Simulation summary

WC run on Au5Cu (space group P-62m, No. 189), (10-10) slab, 17.0 Å thick film finished: DOS near EF (about ±0.2 eV) = 0.304 states/eV per atom
DFT (PBEsol) run on V2GeO6 (space group C2/m, No. 12), (100) slab, 13.8 Å thick film finished: DOS near EF (about ±0.2 eV) = 0.327 states/eV per atom, spin polarization ratio near the Fermi energy = 97.84 %, maximum local spin moment = 0.940 Bohr magnetons
GAM run on WMo2Ru3 (space group P-6m2, No. 187), (11-20) slab, 6.9 Å thick film finished: DOS near EF (about ±0.2 eV) = 1.276 states/eV per atom
TASK run on HfRhNiZn (space group I-4m2, No. 119), (100) slab, 8.1 Å thick film finished: DOS near EF (about ±0.2 eV) = 0.530 states/eV per atom